Calculated properties

According to r2SCAN+rVV10, Sr/Mo co-doped tetragonal HfO$_{2}$ (P42/nmc) with 6.25% Sr and 6.25% Mo on the cation sites (fully relaxed, single Hf$_{28}$Sr$_{2}$Mo$_{2}$O$_{64}$ SQS) (remark: the tetragonal cell is distorted, and is tetragonal only on average) has an effective coordination of Sr atoms of 7.8, a mean bond length of strontium atoms of 2.440 Å, an effective coordination of Hf atoms of 6.6, a mean bond length of hafnium atoms of 2.136 Å, an effective coordination of Mo atoms of 4.2 and a mean bond length of molybdenum atoms of 1.814 Å.